Calculated properties

Li2CaMo6Se8 (space group P1), (010) surface / r2SCAN (remark: may be polar) / surface energy per unit area: 0.41 J/m^2
tetragonal Co34 Ga33 Lu3 (space group P4/m) / r2SCAN (remark: the magnetic order is undecided) / magnetic moment per atom: 0.00 μB/atom
GeSi3H2Cl2 (space group Pm) / HSE06 / calculated E_g^dir: 2.51 eV / calculated electronic band gap E_g with SOC included: 2.41 eV
monoclinic Ca1 Ga1 Ge1 N3 (space group Cc) / HSE06 / calculated E_g^dir: 3.87 eV / calculated electronic band gap E_g with SOC included: 3.86 eV / density: 4.81 g/cm^3 / energy relative to the most stable decomposition products: 1 meV atom⁻¹